With HSE06@PBE, we obtain for a (100) film of Ga2O3 (about 12 Å thick) a computed direct gap Eg,dir of 4.194 eV. Calculations on a nanosheet of WTeS [C2/m] (2 layers) with rev-vdW-DF2 yield an EA of 3.9 eV.